Calculated properties

According to r2SCAN+rVV10, the reaction B-O + H2 → B-H + H-O of one molecule with one B-O bond in borophosphosilicate glass with a 3:2:14 molar ratio of boron to phosphorus to silicon (model composition Si28B6P4O75) (at one 1.35 Å bond picked for a low transition state, with the attacked B bonded to 3 O, and the leaving O to 1 B and 1 Si at an angle of 134° to the bond) (remark: this method missed its lab check on reaction energies; the glass is a bond-switching model; the attacked bond doesn't fully break) has a reaction free energy (25 °C, 1 bar of each gas) of 1.12 eV, a reaction free energy (400 °C, 1 bar of each gas) of 1.65 eV and a reaction free energy (900 °C, 1 bar of each gas) of 2.37 eV. At the r2SCAN+rVV10 level, the reaction Si-H + H2O → Si-OH + H2 of one molecule with one Si-H bond in a-Si:H with C_H = 10 at.% (simulation cell: H12Si108) (at one 1.49 Å bond picked as typical, with the attacked Si bonded to H at 1.49, H at 1.49, Si at 2.30 and Si at 2.30 Å, and the leaving H to 1 Si) (remark: this method missed its lab check on reaction energies; a learned potential made the glass; some cells of the glass have a lower form) shows a ΔG of reaction with the byproduct outgassed at 25 °C, 1 bar per gas of -0.52 eV, a ΔG of reaction with the byproduct outgassed at 400 °C, 1 bar per gas of -0.40 eV and a ΔG of reaction with the byproduct outgassed at 900 °C, 1 bar per gas of -0.28 eV. According to r2SCAN+rVV10, the reaction Si-N + NH3 → Si-NH2 + H-N of one molecule with one Si-N bond in amorphous SiCN:H dielectric whose H atomic fraction is 21% (represented by Si46N32C26H28) (at one 1.81 Å bond picked as typical, with the attacked Si bonded to 3 N and 1 C, and the leaving N to 3 Si at angles of 113° and 121° to the bond) (remark: this method missed its lab check on reaction energies; the glass is a bond-switching model; other bonds change too; this glass's gap and easiest reactions may be those of defects) has a reaction free energy (25 °C, 1 bar of each gas) of 2.35 eV, a reaction free energy (400 °C, 1 bar of each gas) of 3.03 eV and a reaction free energy (900 °C, 1 bar of each gas) of 3.89 eV. According to r2SCAN+rVV10, the reaction La-O + NH3 → La-NH2 + H-O of one molecule with one La-O bond in amorphous LaAlO3 (at one 2.59 Å bond picked as typical, with the attacked La bonded to 7 O, and the leaving O to 1 Al and 3 La at angles of 92°, 99° and 102° to the bond) (remark: this method missed its lab check on reaction energies; a learned potential made the glass; other bonds change too; the search is unsure in glasses with a metal) has a reaction free energy (25 °C, 1 bar of each gas) of 1.84 eV, a reaction free energy (400 °C, 1 bar of each gas) of 2.47 eV and a reaction free energy (900 °C, 1 bar of each gas) of 3.28 eV. According to r2SCAN+rVV10, the reaction Si-N + H2 → Si-H + H-N of one molecule with one Si-N bond in a-SiN:H ([H] = 20 at.%, cell composition Si44N62H26) (at one 1.71 Å bond picked as typical, with the attacked Si bonded to 4 N, and the leaving N to 3 Si at angles of 117° and 126° to the bond) (remark: this method missed its lab check on reaction energies; the glass is a bond-switching model; the attacked bond doesn't fully break) has a reaction free energy (25 °C, 1 bar of each gas) of 2.61 eV, a reaction free energy (400 °C, 1 bar of each gas) of 3.12 eV and a reaction free energy (900 °C, 1 bar of each gas) of 3.83 eV. At the r2SCAN+rVV10 level, the reaction Si-O + HF → Si-F + H-O of one molecule with one Si-O bond in amorphous SiO_x (x = 1.5) in a supercell of composition Si44O66 (at one 1.64 Å bond picked as typical, with the attacked Si bonded to 4 O, and the leaving O to 2 Si at an angle of 124° to the bond) (remark: this method missed its lab check on reaction energies; the glass is a bond-switching model) shows a reaction free energy (25 °C, 1 bar of each gas) of 0.74 eV, a reaction free energy (400 °C, 1 bar of each gas) of 1.29 eV and a reaction free energy (900 °C, 1 bar of each gas) of 1.99 eV. At the r2SCAN+rVV10 level, the reaction Si-O + H2O → Si-OH + H-O of one molecule with one Si-O bond in amorphous SiO2 (at one 1.63 Å bond picked for a low transition state, with the attacked Si bonded to 4 O, and the leaving O to 2 Si at an angle of 117° to the bond) (remark: this method missed its lab check on reaction energies; a learned potential made the glass; the attacked bond doesn't fully break) shows a reaction free energy (25 °C, 1 bar of each gas) of 0.32 eV, a reaction free energy (400 °C, 1 bar of each gas) of 0.92 eV and a reaction free energy (900 °C, 1 bar of each gas) of 1.67 eV. According to r2SCAN+rVV10, the reaction Si-O + H2O → Si-OH + H-O of one molecule with one Si-O bond in amorphous SiO2 with one OH group to six Si (modelled as Si36O75H6) (at one 1.64 Å bond picked for a low transition state, with the attacked Si bonded to 4 O, and the leaving O to 2 Si at an angle of 120° to the bond) (remark: this method missed its lab check on reaction energies; the glass is a bond-switching model) has a reaction free energy (25 °C, 1 bar of each gas) of 0.05 eV, a reaction free energy (400 °C, 1 bar of each gas) of 0.66 eV and a reaction free energy (900 °C, 1 bar of each gas) of 1.44 eV. According to r2SCAN+rVV10, the reaction Si-CH3 + H2S → Si-SH + CH4 of one molecule with one Si-CH3 bond in low-k organosilicate glass (SiCOH) with a 2:3 CH3:Si ratio (Si27C18O45H54 supercell) (at one 1.84 Å bond picked as typical, with the attacked Si bonded to 3 O and 1 C, and the leaving C to 3 H and 1 Si at angles of 111°, 111° and 111° to the bond) (remark: this method missed its lab check on reaction energies; the glass is a bond-switching model) has a ΔG of reaction with the byproduct outgassed at 25 °C, 1 bar per gas of -0.55 eV, a ΔG of reaction with the byproduct outgassed at 400 °C, 1 bar per gas of -0.50 eV and a ΔG of reaction with the byproduct outgassed at 900 °C, 1 bar per gas of -0.43 eV. At the r2SCAN+rVV10 level, the reaction Hf-N + HF → Hf-F + H-N of one molecule with one Hf-N bond in amorphous Hf2Si2O5N2 (at one 2.21 Å bond picked as typical, with the attacked Hf bonded to 5 O and 1 N, and the leaving N to 1 Si and 3 Hf at angles of 99°, 104° and 120° to the bond) (remark: this method missed its lab check on reaction energies; a learned potential made the glass; other bonds change too; the search is unsure in glasses with a metal; the molecule splits at another bond first; the attacked bond doesn't fully break) shows a reaction free energy (25 °C, 1 bar of each gas) of -0.17 eV, a reaction free energy (400 °C, 1 bar of each gas) of 0.44 eV and a reaction free energy (900 °C, 1 bar of each gas) of 1.23 eV. According to r2SCAN+rVV10, the reaction Si-O + HBr → Si-Br + H-O of one molecule with one Si-O bond in phosphosilicate glass (PSG) with P:Si = 1:8 (Si32P4O74 model) (at one 1.62 Å bond picked as typical, with the attacked Si bonded to 4 O, and the leaving O to 2 Si at an angle of 148° to the bond) (remark: this method missed its lab check on reaction energies; the glass is a bond-switching model) has a reaction free energy (25 °C, 1 bar of each gas) of 1.81 eV, a reaction free energy (400 °C, 1 bar of each gas) of 2.39 eV and a reaction free energy (900 °C, 1 bar of each gas) of 3.13 eV. According to r2SCAN+rVV10, the reaction Hf-O + H2 → Hf-H + H-O of one molecule with one Hf-O bond in HfSiO4 in the amorphous state (at one 2.24 Å bond picked as typical, with the attacked Hf bonded to 6 O, and the leaving O to 1 Si and 2 Hf at angles of 104° and 127° to the bond) (remark: this method missed its lab check on reaction energies; a learned potential made the glass; other bonds change too; the search is unsure in glasses with a metal; the attacked bond doesn't fully break) has a reaction free energy (25 °C, 1 bar of each gas) of 1.97 eV, a reaction free energy (400 °C, 1 bar of each gas) of 2.47 eV and a reaction free energy (900 °C, 1 bar of each gas) of 3.13 eV. According to r2SCAN+rVV10, the reaction Hf-O + HF → Hf-F + H-O of one molecule with one Hf-O bond in HfO2 in the amorphous state (at one 2.25 Å bond picked as typical, with the attacked Hf bonded to 7 O, and the leaving O to 4 Hf at angles of 94°, 102° and 125° to the bond) (remark: this method missed its lab check on reaction energies; a learned potential made the glass; other bonds change too; the search is unsure in glasses with a metal; the molecule splits at another bond first) has a reaction free energy (25 °C, 1 bar of each gas) of 0.12 eV, a reaction free energy (400 °C, 1 bar of each gas) of 0.71 eV and a reaction free energy (900 °C, 1 bar of each gas) of 1.48 eV. According to r2SCAN+rVV10, the reaction Si-CH3 + NH3 → Si-NH2 + CH4 of one molecule with one Si-CH3 bond in methylated silica glass (SiCOH) with equal numbers of methyl groups and Si atoms (simulation cell Si22C22O33H66) (at one 1.84 Å bond picked as typical, with the attacked Si bonded to 3 O and 1 C, and the leaving C to 3 H and 1 Si at angles of 109°, 111° and 113° to the bond) (remark: this method missed its lab check on reaction energies; the glass is a bond-switching model) has a ΔG of reaction with the byproduct outgassed at 25 °C, 1 bar per gas of -0.68 eV, a ΔG of reaction with the byproduct outgassed at 400 °C, 1 bar per gas of -0.64 eV and a ΔG of reaction with the byproduct outgassed at 900 °C, 1 bar per gas of -0.59 eV. According to r2SCAN+rVV10, the reaction Al-O + HF → Al-F + H-O of one molecule with one Al-O bond in amorphous Al2O3 (at one 1.68 Å bond picked for a low product, with the attacked Al bonded to 4 O, and the leaving O to 2 Al at an angle of 125° to the bond) (remark: this method missed its lab check on reaction energies; a learned potential made the glass; other bonds change too; the search is unsure in glasses with a metal; the molecule falls apart with no barrier; the attacked bond doesn't fully break) has a reaction free energy (25 °C, 1 bar of each gas) of -1.04 eV, a reaction free energy (400 °C, 1 bar of each gas) of -0.44 eV and a reaction free energy (900 °C, 1 bar of each gas) of 0.34 eV. At the r2SCAN+rVV10 level, the reaction In-O + HF → In-F + H-O of one molecule with one In-O bond in In2O3 in the amorphous state (at one 2.14 Å bond picked as typical, with the attacked In bonded to 6 O, and the leaving O to 3 In at angles of 100° and 118° to the bond) (remark: this method missed its lab check on reaction energies; a learned potential made the glass; other bonds change too; the search is unsure in glasses with a metal; the molecule falls apart with no barrier; the attacked bond doesn't fully break) shows a reaction free energy (25 °C, 1 bar of each gas) of 0.44 eV, a reaction free energy (400 °C, 1 bar of each gas) of 1.04 eV and a reaction free energy (900 °C, 1 bar of each gas) of 1.82 eV.